Q: What does DFT-r2SCAN give for a (01-12) slab of rhombohedral barium lead hafnium oxide (BaPbHf2O6) in R3, no. 146?
A: The specific surface energy is 1.09 J/m2.

Q: What does crystal optics for second-harmonic generation (r²SCAN+rVV10's bands, shifted to HSE06's gap) give for rhombohedral CaC2O2N2 in R3c, no. 161 (wavelength: 1064)?
A: The SHG walk-off angle (best PM direction, 1064 nm fundamental) is 7.1 deg, the birefringence at a wavelength of 1064 nm is 0.275 and the minimum phase-matchable second-harmonic wavelength λSH is 247 nm.

Task: estimate the r²SCAN+rVV10, without spin-orbit coupling, averaged at 300 K, over all directions result for rhombohedral sodium indium selenide (NaInSe2) in R-3m, no. 166.
Answer: avg. mh* 0.732 mₑ

Task: estimate the r²SCAN+U result for the (310) surface of Ca4MnO5 in I4/m.
Answer: specific surface energy 0.77 J/m2

Q: What does DFT-r2SCAN give for olivine-type Cd2GeO4 in Pnma (remark: without LO-TO splitting)?
A: The maximum zone-center phonon frequency (no LO-TO splitting) is 750 cm^-1.

Q: What does DFT-r2SCAN give for tetragonal Mn2Fe3Pb intermetallic in I4_1/amd, no. 141?
A: The density ρ is 8.99 g/cm^3, the decomposition energy (negative if stable) is 260 meV atom⁻¹, the cohesive energy is 3.62 eV per atom and the DOS(EF) is 0.52 per eV per atom.

Task: estimate the r²SCAN+rVV10 result for Bi3InSe6 in R3m.
Answer: volume per atom 28.1 Å³/atom

Task: estimate the DFT-PBEsol result for a (110) slab of orthorhombic Ta5V intermetallic in Cmmm, no. 65.
Answer: specific surface energy 2.79 J/m2

Task: estimate the Boltzmann equation in r²SCAN, with Al's mass set to 114.8 result for CuAu-ordered InAlAs2 in P-4m2, no. 115 (temperature: 300, mass of: Al, mass: 114.8).
Answer: coherence fraction κC/(κP + κC) at 300 K from r2SCAN BTE calculations with one element's mass modified 0.21 %, 4-phonon to total scattering rate ratio τ_4ph⁻¹/τ_tot⁻¹ for heat-carrying modes with one element's mass rescaled (phonon BTE, r2SCAN, 300 K) 12.3 %, phonon mean free path at 50% cumulative lattice thermal conductivity at 300 K (BTE, r2SCAN, one element's mass changed) 424.8 nm, lattice thermal conductivity along the a axis at 300 K from the Boltzmann transport equation in r2SCAN with the atomic mass of one element changed 28.30 W/m-K, phonon thermal conductivity along the b axis at T = 300 K from r²SCAN Boltzmann transport calculations with the mass of one atomic species modified 28.30 W/m-K and lattice thermal conductivity along the c axis at 300 K (BTE, r2SCAN, one element's mass modified) 25.41 W/m-K

Q: What does DFT-r2SCAN give for the (001) surface of Ca3Ti2O7 in Cmcm (remark: may be polar)?
A: The specific surface energy is 3.18 J/m2.

Task: estimate the DFT-r2SCAN result for cubic Nb6AlSn intermetallic in Pm-3, no. 200.
Answer: volume per atom 18.0 Å³/atom

Q: What does DFT-r2SCAN give for ScZr4N in C2/c?
A: The density ρ is 5.77 g/cm^3, the decomposition energy (negative if stable) is 64 meV atom⁻¹, the cohesive energy is 5.93 eV per atom and the DOS(EF) is 0.96 per eV per atom.

Q: What does r²SCAN+rVV10 give for Cd3ZnS4 in P-43m?
A: The net magnetization is 0.00 μB/atom.

Task: estimate the DFT-r2SCAN result for orthorhombic KBaGa intermetallic in Cmcm, no. 63.
Answer: density ρ 2.69 g/cm^3, decomposition energy (negative if stable) 51 meV atom⁻¹, cohesive energy 2.18 eV per atom and DOS(EF) 0.63 per eV per atom

Task: estimate the DFT-r2SCAN result for rhombohedral lithium hafnium tungsten oxide (Li2HfWO6) in R3, no. 146.
Answer: net magnetization 0.00 μB/atom

As measured, Sc2Si2O7 (C2/m) has a refractive index of 1.793 (thortveitite, single crystal, at 589 nm, middle principal value).
Q: What does PBE0, of the electrons alone, at long wavelengths give for thortveitite (Sc2Si2O7) in C2/m, no. 12?
A: The optical anisotropy Δn is 0.062 and the RI is 1.772.

Q: What does time-dependent r²SCAN give for TiMoC2 in R-3m?
A: The main EELS peak energy (TDDFT) is 25.3 eV.

Task: estimate the DFT-HSE06 result for hexagonal LiZnSb.
Answer: theoretical smallest valence-to-conduction band separation at the same k-point 1.06 eV and theoretical Eg (with SOC) 0.81 eV

Task: estimate the HSEsol result for tetragonal Al2GeTe in P-4m2, no. 115.
Answer: theoretical smallest valence-to-conduction band separation at the same k-point 1.67 eV, theoretical Eg (with SOC) 0.79 eV, density ρ 4.03 g/cm^3 and decomposition energy (negative if stable) 6 meV atom⁻¹

Q: What does r²SCAN with the coupling to phonons give for orthorhombic Zr3GeN in Cmcm, no. 63?
A: The Sommerfeld constant γ from r2SCAN is 7.19 mJ/(mol K²).

Task: estimate the r²SCAN+U result for rhombohedral manganese zirconium oxide (MnZrO3) in R-3, no. 148 (temperature: 300) (remark: without scattering by spins).
Answer: phonon thermal conductivity κph in the direction where it is highest, from the Boltzmann equation with r2SCAN+U at 300 K 6.83 W/m-K, average κL at 300 K without isotope scattering (r2SCAN+U, phonon BTE) 6.53 W/m-K, κph,a (300 K, r2SCAN+U BTE) 6.83 W/m-K, r2SCAN+U phonon thermal conductivity in the b direction at 300 K from the Boltzmann transport equation 6.83 W/m-K and lattice thermal conductivity along the c axis at 300 K (BTE, r2SCAN+U) 5.83 W/m-K

Task: estimate the Boltzmann transport at a constant relaxation time (r²SCAN's bands fitted to HSE06's, with spin-orbit coupling) result for tetragonal strontium phosphide (Sr3P2) in I-42d, no. 122 (temperature: 600, bands: hse06, doping: 20).
Answer: S (n-type, 10²⁰ cm⁻³, 600 K, constant τ) -115 μV K⁻¹, transport effective mass of electrons for n = 10²⁰ cm⁻³ at 600 K 0.81 mₑ, Nv*K* for electrons (n = 10²⁰ cm⁻³, T = 600 K) 0.4, maximum n-type power factor at 600 K (τ = 10 fs) 4.8 μW/(cm K²), maximum n-type power factor along the best axis at 600 K (τ = 10 fs) 10.1 μW/(cm K²) and peak σS² along the most favorable axis relative to σS² along the least favorable axis at equal n-type doping (600 K) 5.3

Task: estimate the DFT-HSE06 result for rhombohedral cesium vanadium fluoride (Cs6VF12) in R-3, no. 148.
Answer: theoretical bandgap 0.00 eV

Q: What does DFT-r2SCAN give for rhombohedral palladium germanide (Pd3Ge4) in R-3m, no. 166?
A: The incompressibility is 121 GPa.